Calculated properties

PBEsol gives a Sb-for-N substitution (site 2 of 4) in AlGa₅N₄As₂ (Cm) (1 in every 12 substituted) a substitutional energy of 1.39 eV.
vdW-DF2 gives a Cr-for-Mn substitution in MnSr₂Te₂F₂ (P-4m2) (1 in every 4 substituted) a total spin magnetic moment of the cell of 1 Bohr magnetons and a maximum spin magnetic moment on a single atom of 4.231 Bohr magnetons.
r2SCAN predicts that a neutral vacancy on the Sr sublattice in InIrSr₂O₆ (C2/m) (30 atoms per supercell, pure elements as reference) (remark: doubtful) has an E_form of 6.84 eV.
MACE-MPA-0 (machine-learned potential) gives Zr₆Hf₂ON (Fm-3m) a VRH shear modulus G of 51.45 GPa, a VRH-averaged elastic modulus E of 134.9 GPa, a frequency of the highest optical mode at Γ in the computed cell of 494.5 cm-1, a ΔE_mix vs. Pm-3m HfZr₃O and Pm-3m HfZr₃N of 7.836 meV/atom, a Poisson's ratio (Hill) of 0.311 and a polycrystalline longitudinal elastic wave velocity vl of 4.782 km/s.
r2SCAN gives Sn₂In₃Ag₂ (C2/m) (remark: doubtful) a N(E) within ~0.2 eV of EF of 0.338 states/eV per atom.
PBEsol gives a neutral vacancy on the Ba sublattice in SnAlBaH (P3m1) (36 atoms per supercell, pure elements as reference) an E_form of 4.55 eV.
r2SCAN predicts that a (001)-oriented Ga₃Pd₂Mg₂ surface (C2/m) (slab thickness = 18.6 Å) has a N(E) within ~0.2 eV of EF of 0.320 states/eV per atom.
r2SCAN gives a neutral vacancy on the Ba sublattice in MoHfBa₂O₆ (Fm-3m) (40-atom host supercell) a N(E) within ~0.4 eV of EF of 0.284 states/eV per atom, a spin polarization around the Fermi energy of 95.49 %, a total spin magnetic moment of the cell of 6 Bohr magnetons and a maximum spin magnetic moment on a single atom of 0.929 Bohr magnetons.